Calculated properties

ScCoNiGa (F4̄3m, No. 216), neutral Sc_Ga center, 32-atom cell, from the pure elements
functional: rMS-RPBEl
remark: doubtful: it includes the strain energy of another functional's geometry
formation energy E_f: 1.29 eV

MnCr₂GeS₆ (R3, No. 146)
functional: HSE12
remark: doubtful
calculated maximum bandgap in the neighbourhood of the Fermi energy: 1.464 eV

lead diselenide (I4/mcm, No. 140), vanadium incorporated on the Pb sublattice, 25% V
functional: PBEsol
remark: doubtful: the moment doesn't fit the electron count, so bands are partly filled on this k-mesh
net magnetic moment of the simulation cell (spin only): 1.459 μB
highest spin moment of any atom: 1.520 μB

AuSb₂F₁₂ (P1̄, No. 2)
functional: HSE06+D3(BJ)
remark: doubtful: a missing or small moment may come from starting with too little spin, or none
DOS within ~0.4 eV of EF: 0.168 states/eV per atom

CsRhSeS (R3m, No. 160)
functional: r2SCAN
remark: doubtful
conduction-band effective mass: 0.38 m0

Rb2CuAuCl2Br4 (I4/mmm)
functional: MACE-MPA-0+D3(BJ) (machine-learned potential)
cell volume per atom: 30.2 Å^3/atom

Cs2PoCl2Br4 (I4/mmm), Bi substituting for Po, 1 in 4
functional: optB86b-vdW
net magnetic moment of the simulation cell (spin only): 1.002 μB
highest spin moment of any atom: 0.121 μB

12H-cadmium iodide (P3̄m1, No. 164), sheet, 2 layers
functional: r²SCAN+D4
IP: 6.66 eV

Zr₅Co₂Ga (I4/mcm, No. 140), Pb_Ga center, 1 in 4
functional: TM
remark: doubtful: it includes the strain energy of another functional's geometry
substitution energy E_sub: 0.77 eV

In2GaP2Sb (I-4m2), Zn substituting for In, 1 in 10
functional: LDA
remark: doubtful: it includes the strain energy of another functional's geometry
substitution energy E_sub: 0.02 eV

V₁₃Cr₃ (Amm2, No. 38), neutral Vac_V center (site 5 of 7), 32-atom cell
functional: LDA
DOS within ~0.4 eV of EF: 1.350 states/eV per atom

Zr₅Pb₃ (P6₃/mcm, No. 193), Sc_Zr center (8-fold site), 1 in 20
functional: HSE06
substitution energy E_sub: -0.09 eV

Ti₄Au₄AlIn₃ (Imm2, No. 44)
functional: PBEsol
remark: doubtful: the average over energy may be far from the value at the Fermi level itself, and can even change the other way
DOS within ~0.4 eV of EF: 0.897 states/eV per atom

hexagonal tungsten carbide (P6̄m2, No. 187), Ti_W center, 1 in 18
functional: SevenNet-0 (machine-learned potential)
substitution energy E_sub: -1.62 eV

karrooite (magnesium dititanate) (Cmcm, No. 63), vanadium incorporated on the Mg sublattice, 1 in 6
functional: r²SCAN+D3(BJ)-ATM
net magnetic moment of the simulation cell (spin only): 3 μB

Pt5Zn2Al (Pbam), Au substituting for Pt (next to 1 Al, 7 Pt and 4 Zn), 1 in 20
functional: SCAN+rVV10
remark: doubtful: it includes the strain energy of another functional's geometry
substitution energy E_sub: 0.40 eV

orthorhombic cesium dihydrogen arsenate, Cl_O center (site 1 of 2), 1 in 16
functional: HSE06
calculated maximum bandgap in the neighbourhood of the Fermi energy: 2.302 eV
calculated energy gap between occupied and unoccupied states: 1.910 eV
net magnetic moment of the simulation cell (spin only): 1 μB
highest spin moment of any atom: 0.171 μB

MgLaRu (P6̄2m, No. 189)
functional: PBEsol
elastic constant C33: 117.2 GPa
elastic constant C44: 44.06 GPa
Poisson's ratio (Voigt–Reuss–Hill average): 0.369
polycrystalline P-wave velocity: 3.937 km/s
vt (polycrystal): 1.795 km/s
elastic-constant Debye temperature TD: 217.4 K

(112̄0) BaPtTe surface (P6₃/mmc, No. 194), 9.2 Å film
functional: r2SCAN
mean nearest-neighbour distance: 2.819 Å
film thickness measured between the outermost atomic centers: 8.858 Å
shortest interatomic contact: 2.599 Å

MnFePdNi (P3m1, No. 156)
functional: MACE-MPA-0 (machine-learned potential)
elastic constant C44: 50.45 GPa
Poisson's ratio (Voigt–Reuss–Hill average): 0.299

MoCuAl₂ (P4/mmm, No. 123), neutral V_Cu center, 32-atom cell
functional: HSE06
DOS within ~0.4 eV of EF: 0.263 states/eV per atom
degree of spin polarisation around EF: 34.82 %
highest spin moment of any atom: 0.665 μB

(110) CoPt₂Ni₄ surface (C2/m, No. 12), 10.0 Å film
functional: HISS
calculated E_gap: 0.00 eV

Sn₃S₂Se₄, neutral Sn_Se center (site 2 of 2) in a sheet, 27-atom cell
functional: LDA
remark: doubtful
IP: 5.44 eV

ZrPt2Se5Te (Cm), sheet, 1 layer
functional: HSE06+D3
remark: doubtful
IP: 5.53 eV

Sc5TiAs6 (C2/m), (010) surface, 11.4 Å film
functional: r2SCAN
work function: 3.81 eV

Sr5Si4 (C2/m)
functional: HSE06
calculated E_gap: 0.00 eV

(110) TiCrIrZn surface (F4̄3m, No. 216), 8.5 Å film
functional: PBEsol+DMFT
largest persistent d-electron local moment in the paramagnet: 3.956 μB
max. d-shell μ_inst: 4.104 μB

AuTlSb (Pna2₁, No. 33), neutral V_Tl center (site 2 of 2), 24-atom cell
functional: r2SCAN
average outward displacement of the defect's nearest neighbors: -0.079 Å
maximum host-atom displacement: 0.370 Å

Nb2TiMoC4 (I-4m2), Ag substituting for Mo, 1 in 4
functional: PBEsol
substitution energy E_sub: 5.01 eV

Au₆AgIn₂, (100) film, about 9 Å thick, with Cd for the outermost In
functional: HSE06
remark: doubtful
DOS within ~0.2 eV of EF: 0.277 states/eV per atom

Ca2Pt3AlGe4 (P-4m2), neutral Pt vacancy (4-fold site), 30-atom cell
functional: LDA
DOS within ~0.4 eV of EF: 0.403 states/eV per atom

(0001) ZrZn₃ surface (P6₃/mmc, No. 194), 8.6 Å film
functional: r²SCAN+SOC
DOS within ~0.2 eV of EF: 0.471 states/eV per atom